Simulation summary

We ran r2SCAN+D4 on a neutral Ga-on-Al antisite defect (site 2 of 3) in triclinic Mg2GaAl3O8 (space group P1) (supercell size: 28 atoms) and found that its calculated largest energy gap near the Fermi level is 4.050 eV and its calculated energy of the lowest unoccupied state relative to the highest occupied state is 4.050 eV.

In experiments on undoped SiO2 (quartz, P3121), the band gap is 9.0 eV (approximate). We ran PBE+D4 on a neutral O vacancy defect in alpha-quartz silicon(IV) oxide (space group P3_121) (supercell size: 27 atoms) and found that its calculated largest energy gap near the Fermi level is 5.771 eV and its calculated energy of the lowest unoccupied state relative to the highest occupied state is 5.771 eV.